Computed values

| formula | case | theory | remark | segregation energy from the same defect in bulk TiSi2 (negative if bound) [eV] |
|---|---|---|---|---|
| diffusion of the pair of substitutional Ni and a vacancy on Si sites along the (131) twin boundary in C54 TiSi2 | a < b < c | DFT-r2SCAN | not checked against measurements | -2.05 |